DFT results

| Formula | Space group | Case | Theory | Remark | Result |
|---|---|---|---|---|---|
| PTe₂TiZr | - | neutral antisite tellurium on the phosphorus sublattice (TeP) (next to 4 Ti and 2 Zr) in a sheet, supercell size: 20 atoms | GGA-PBE | - | density of states N(E) averaged over approximately E_F ± 0.4 eV 0.501 states/eV per atom |
| Al₄As₃P | Pmm2 | lead replacing aluminum (PbAl) (next to 4 As), 1 of 16 replaced | PBE+D3(BJ) | doubtful: the moment doesn't fit the electron count, so bands are partly filled on this k-mesh | net magnetic moment of the simulation cell (spin only) 0.850 Bohr magnetons; maximum spin magnetic moment on a single atom 0.082 Bohr magnetons |
| Ba₂ZrTiO₆ (barium zirconium titanium oxide) | Fm3̄m | - | r²SCAN | - | lattice parameter along the a axis 8.196 Å |
| CGeSi₂ | Pmn2₁ | (100) face, 10.1 Å thick layer | r²SCAN | - | theoretical lowest direct bandgap 0.831 eV |